Computed values

1. Ag3CuSr4Ba4Sb4 (P-43m, No. 215): hybrid DFT (HSE06) (remark: doubtful: it includes the strain energy of another functional's geometry) enthalpy of mixing ΔH_mix from the F-43m end members BaSrAgSb and BaSrCuSb 0.415 meV atom⁻¹